Relaxed structures from a DFT study of an adatom of In on free-standing monolayer 1T-PtS2

They can include metastable forms and reference structures, such as a clean host or a free molecule. Learned potentials proposed many of the starting structures, and made any amorphous part.

A slab (InPt25S50, net moment 1 μB), relaxed in rev-vdW-DF2:
76
Lattice="17.756 0 0 -8.878 15.3771 0 0 0 18" pbc="T T F"
S 1.771 1.022 6.646
S 5.349 1.038 6.605
S 8.878 1.025 6.614
S 12.405 1.039 6.605
S 15.985 1.022 6.646
S 0 4.101 6.644
S 3.543 4.1 6.635
S 7.102 4.101 6.614
S 10.654 4.101 6.614
S 14.212 4.1 6.635
S -1.773 7.178 6.643
S 1.773 7.178 6.643
S 5.324 7.183 6.636
S 8.878 7.15 6.607
S 12.432 7.183 6.636
S 0 10.249 6.643
S -3.551 10.252 6.644
S 3.551 10.251 6.645
S 7.103 10.257 6.647
S 10.653 10.257 6.647
S -5.331 13.325 6.646
S -1.78 13.321 6.636
S 1.78 13.32 6.636
S 5.331 13.324 6.647
S 8.878 13.327 6.631
Pt 0 0.003 7.887
Pt 3.568 0.01 7.884
Pt 7.101 0.001 7.868
Pt 10.654 0.001 7.868
Pt 14.188 0.01 7.883
Pt -1.778 3.076 7.888
Pt 1.777 3.076 7.888
Pt 5.327 3.074 7.867
Pt 8.878 3.075 7.858
Pt 12.428 3.074 7.867
Pt -3.552 6.15 7.881
Pt 0 6.151 7.888
Pt 3.552 6.15 7.881
Pt 7.104 6.151 7.868
Pt 10.652 6.151 7.868
Pt -5.327 9.225 7.889
Pt -1.776 9.227 7.889
Pt 1.776 9.227 7.889
Pt 5.327 9.225 7.889
Pt 8.878 9.207 7.885
Pt -7.1 12.301 7.887
Pt -3.55 12.303 7.888
Pt 0 12.303 7.881
Pt 3.55 12.303 7.889
Pt 7.1 12.301 7.888
S 0 2.049 9.136
S 3.562 2.055 9.125
S 7.105 2.052 9.105
S 10.65 2.052 9.105
S 14.194 2.055 9.125
S -1.779 5.126 9.13
S 1.779 5.126 9.13
S 5.332 5.123 9.118
S 8.878 5.122 9.106
S 12.424 5.123 9.117
S -3.553 8.198 9.13
S 0 8.201 9.134
S 3.552 8.198 9.131
S 7.103 8.19 9.127
S 10.653 8.19 9.126
S -5.328 11.277 9.136
S -1.774 11.28 9.13
S 1.773 11.28 9.131
S 5.328 11.277 9.137
S -3.542 14.358 9.126
S 0 14.358 9.117
S 3.542 14.359 9.126
S 8.878 11.319 9.153
S -7.138 14.331 9.152
S 7.138 14.331 9.153
In 8.881 13.322 11.395

A slab (InPt25S50, charge -1), relaxed in r2SCAN+rVV10:
76
Lattice="17.6178 0 0 -8.8089 15.2574 0 0 0 18" pbc="T T F"
S 7.107 4.114 6.612
S 10.572 4.083 6.641
S 14.04 4.112 6.617
S 8.811 7.132 6.642
S 12.332 7.132 6.644
S 10.571 10.106 6.609
S 1.762 1.032 6.698
S 5.272 1.031 6.703
S 8.801 1.023 6.674
S 12.339 1.024 6.674
S 15.868 1.031 6.702
S 0.007 4.071 6.704
S 3.516 4.07 6.706
S -1.752 7.129 6.676
S 1.762 7.131 6.688
S 5.276 7.129 6.675
S -3.522 10.193 6.676
S 0.003 10.186 6.68
S 3.52 10.186 6.68
S 7.047 10.193 6.675
S -5.291 13.249 6.702
S -1.763 13.237 6.686
S 1.762 13.232 6.679
S 5.286 13.237 6.685
S 8.815 13.249 6.702
Pt 7.046 0.016 7.933
Pt 10.57 0.015 7.917
Pt 14.095 0.016 7.933
Pt 5.312 3.081 7.924
Pt 8.806 3.066 7.901
Pt 12.336 3.066 7.902
Pt 15.83 3.08 7.926
Pt -3.522 6.11 7.904
Pt -0.001 6.114 7.935
Pt 3.525 6.114 7.935
Pt 7.046 6.11 7.902
Pt 10.571 6.115 7.889
Pt -5.288 9.169 7.904
Pt -1.764 9.166 7.919
Pt 1.762 9.166 7.929
Pt 5.288 9.165 7.917
Pt 8.813 9.169 7.903
Pt -3.526 12.218 7.933
Pt -0.001 12.219 7.928
Pt 3.525 12.219 7.928
Pt 7.05 12.218 7.932
Pt 10.571 12.187 7.918
Pt -0.001 0.013 7.953
Pt 3.524 0.013 7.954
Pt 1.761 3.065 7.956
S 8.811 5.099 9.135
S 12.33 5.099 9.137
S 10.571 8.146 9.137
S 0.068 2.007 9.24
S 3.45 2.004 9.244
S 7.06 2.058 9.164
S 10.571 2.052 9.157
S 14.082 2.056 9.166
S -1.775 5.105 9.168
S 1.762 5.105 9.19
S 5.299 5.105 9.167
S -3.528 8.147 9.159
S 7.052 8.147 9.158
S -0.004 8.154 9.172
S 3.529 8.154 9.172
S -5.29 11.187 9.163
S -1.761 11.196 9.172
S 1.762 11.202 9.174
S 5.285 11.195 9.17
S 8.812 11.187 9.163
S -3.517 14.25 9.187
S 7.041 14.25 9.187
S -7.048 14.346 9.245
S 0.006 14.255 9.171
S 3.518 14.255 9.17
In 1.758 1.017 11.391

A slab (InPt25S50, charge -1), relaxed in rev-vdW-DF2:
76
Lattice="17.756 0 0 -8.878 15.3771 0 0 0 18" pbc="T T F"
S 8.877 1.027 6.623
S 5.389 1.06 6.591
S 12.372 1.058 6.593
S 7.104 4.098 6.622
S 10.651 4.099 6.622
S 8.879 7.103 6.589
S 1.771 1.014 6.678
S 15.984 1.014 6.678
S 0 4.099 6.662
S 3.543 4.097 6.653
S 14.214 4.097 6.653
S -1.773 7.177 6.657
S 1.773 7.178 6.657
S 5.325 7.186 6.653
S 12.431 7.185 6.652
S 0 10.248 6.657
S -3.552 10.252 6.662
S 3.553 10.252 6.663
S 7.109 10.261 6.678
S 10.647 10.261 6.677
S -5.339 13.328 6.677
S -1.783 13.321 6.654
S 1.783 13.32 6.654
S 5.338 13.329 6.679
S 8.878 13.327 6.667
Pt 0 -0.001 7.924
Pt 3.576 0.015 7.901
Pt 7.098 0.001 7.883
Pt 10.658 0.001 7.882
Pt 14.178 0.015 7.903
Pt 1.778 3.074 7.909
Pt 5.326 3.07 7.882
Pt 8.878 3.075 7.869
Pt 12.43 3.071 7.881
Pt 15.978 3.074 7.909
Pt 0 6.15 7.904
Pt 3.553 6.15 7.895
Pt 14.203 6.15 7.895
Pt 7.106 6.154 7.881
Pt 10.65 6.153 7.881
Pt -1.777 9.227 7.904
Pt 1.777 9.227 7.905
Pt 5.329 9.225 7.91
Pt 8.877 9.195 7.9
Pt 12.426 9.225 7.909
Pt -7.103 12.302 7.924
Pt -3.552 12.304 7.909
Pt 0 12.304 7.896
Pt 3.552 12.304 7.911
Pt 7.103 12.302 7.925
S 3.563 2.054 9.143
S 7.104 2.051 9.115
S 10.652 2.051 9.115
S 14.193 2.056 9.144
S -1.78 5.129 9.147
S 1.78 5.129 9.147
S 5.33 5.124 9.136
S 8.878 5.123 9.114
S 12.425 5.123 9.135
S -3.551 8.196 9.147
S 0 8.201 9.15
S 3.551 8.196 9.148
S 7.105 8.188 9.143
S 10.651 8.188 9.141
S -1.771 11.278 9.148
S 1.771 11.278 9.148
S -3.542 14.361 9.143
S 0 14.356 9.136
S 3.541 14.36 9.145
S 0 2.054 9.16
S -5.324 11.275 9.16
S 5.325 11.275 9.161
S 8.879 11.366 9.214
S -7.181 14.307 9.214
S 7.175 14.31 9.21
In 8.881 13.331 11.411
